Calculated properties

| compound | symmetry | theory | result |
|---|---|---|---|
| Hg2SnF3 | R-3m, no. 166 | r2SCAN+rVV10, from the optical spectrum | ħω_p (Drude) 4.44 eV |
| GeS | P213 | DD-r2SCANH with spin-orbit coupling | minimum direct energy gap less the fundamental gap with the dielectric-dependent hybrid DD-r²SCANH 0.00 eV |
| Sc5B6 | P-6m2 | LDA | density 3.66 g/cm3; density of states at the Fermi level 0.51 per eV per atom |
| ordered Na0.5Li2.5Sb | R3m, no. 160 | r2SCAN, of the electrons alone, at long wavelengths | refr. index 2.944; Δn 0.014 |
| Rh2CdIn | Fm-3m, no. 225 | r2SCAN | minimum over directions of the r2SCAN phonon-limited resistivity ρ at 300 K 3.68 μΩ cm; ρ_max/ρ_min over crystal directions in r2SCAN 1; r2SCAN electron-phonon resistivity at 77 K in the Ziman approximation 0.66 μΩ cm; r2SCAN phonon-limited TCR at 300 K 0.353 % per K; Drude relaxation time at 300 K 47.3 fs; intraband plasma energy at the r2SCAN level 5.30 eV |
| Tl2TiO3 | Pnma, no. 62 | r2SCAN+rVV10 | magnetic moment per atom 0.00 μB per atom |
| In4Te3 | Pnnm | an independent-particle absorption spectrum (r2SCAN+rVV10, shifted to HSE06's gap) | Δn(589 nm) 0.374; index of refraction at 589 nm 4.61; computed absorption onset relative to the band gap 0.04 eV |
| TlPbTe2F2 | P21/m, no. 11 | r2SCAN+rVV10 | ΔEf -1.30 eV per atom |